First-principles data

We ran DFT-PBEsol on Nb$_{2}$V$_{2}$PdIn in No. 35 (-1.6% uniaxial strain along [010]) and found that its density of states N(E) averaged over approximately E$_{F}$ ± 0.4 eV is 0.823 states/eV per atom, its energy difference ΔE with respect to the unstrained lattice is 3.013 meV per atom and its σ (uniaxial, tension positive) is -3.422 GPa.

When BaSrIrMg in No. 160 (+2.4% biaxial strain in the (0001) plane, other dimensions held) is calculated with DFT-PBEsol (remark: doubtful), the mean Fermi velocity ⟨v$_{F}$⟩ is 3.567 10⁵ m/s.

We ran DFT-PBEsol on CdHg4Se3STe in C2221 (-1% biaxial strain in the (010) plane) and found that its energy difference ΔE with respect to the unstrained lattice is 0.770 meV per atom and its mean in-plane normal stress in the tension-positive convention is -0.428 GPa.

When CaIn$_{2}$Bi in No. 123 is calculated with LAK, the volume is 30.2 A^3/atom.

We ran MS-PBEl on Ga$_{2}$Se$_{2}$Te in No. 109 (+0.5% biaxial strain in the (100) plane) and found that its energy difference ΔE with respect to the unstrained lattice is 0.250 meV per atom and its mean in-plane normal stress in the tension-positive convention is 0.300 GPa.

When CrTa$_{4}$NbSi$_{6}$ in No. 10 is calculated with DFT-PBEsol, the polycrystalline longitudinal elastic wave velocity v$_{l}$ is 4.904 km s⁻¹, the polycrystalline shear wave velocity is 2.361 km s⁻¹ and the Θ$_{D}$ (elastic) is 313.1 K.

We ran MACE-MPA-0 (machine-learned potential) on Ni3Se in Cmcm and found that its volume is 12.3 A^3/atom.

When TaV$_{2}$Ge$_{2}$ in No. 127 (+2% uniaxial strain along [100], other dimensions held) is calculated with DFT-r2SCAN, the average nearest-neighbor distance is 2.551 Å, the minimum first-shell coordination distance d$_{min}$ of Ta is 2.631 Å and the distance from tantalum to the furthest atom in its first coordination sphere is 2.660 Å.

When Sr$_{4}$AuHg$_{3}$ in No. 25 is calculated with DFT-HSE06, the E$_{f}$ is -0.56 eV/atom.

We ran mBJ on BaMgAg2Ta2O8 in P-3 and found that its calculated band gap is 3.67 eV.

We ran DFT-PBEsol on IrGa2 in C2/m and found that its E$_{f}$ is -0.42 eV/atom.

When HfTaCoSi$_{2}$ in No. 119 is calculated with DFT (LDA) (remark: doubtful), the E$_{f}$ is -0.16 eV/atom.

We ran DFT (LDA) on Fe$_{13}$Ga$_{3}$ in No. 38 (at 10 GPa) and found that its density of states N(E) averaged over approximately E$_{F}$ ± 0.4 eV is 1.000 states/eV per atom, its spin polarization around the Fermi energy is -11.76 % and its maximum local spin moment is 2.265 μB.

We ran DFT-PBEsol on ZrSiC$_{2}$ in No. 25 and found that its E$_{f}$ is 0.36 eV/atom.

When Mo$_{3}$Pt$_{3}$Co$_{2}$ in No. 25 is calculated with optPBE-vdW, the density of states N(E) averaged over approximately E$_{F}$ ± 0.2 eV is 0.994 states/eV per atom, the spin polarization around the Fermi energy is -19.23 % and the maximum local spin moment is 1.370 μB.

When Mn$_{3}$Fe$_{7}$Pt$_{2}$Pd$_{2}$ in No. 99 is calculated with DFT-PBEsol (remark: not the ground state; doubtful: the cells may be in different spin or electronic states, so their differences needn't come from the stated change), the maximum local spin moment is 2.997 μB.